Within r2SCAN+rVV10, acetylacetone (enol) adsorbed on hydroxylated α-Al2O3(0001), with 5.1 terminal OH and 5.1 bridging OH per nm² (coverage 0.73 per nm², intact) (remark: a bond of the surface opens) is found to have a d_min(O_ads-Al_surf) of 1.85 angstrom, a closest H···O hydrogen-bonding contact from adsorbate O-H to the acceptor O of 1.44 angstrom, a largest change in C–C bond distance upon adsorption of -0.016 angstrom, a largest-magnitude change in O-H bond length on adsorption (signed) of 0.013 angstrom and a largest-magnitude change in C-O bond length on adsorption (signed) of 0.011 angstrom.
H2O2 on clean Al(111) (coverage 0.91 per nm², reacted: split into OH2 (on Al) and O (on Al), 1 O-O and 1 O-H bonds opened and 1 O-H bond formed) was studied in vdW-DF2, where its d_min(O_ads-Al_surf) equals 1.86 angstrom.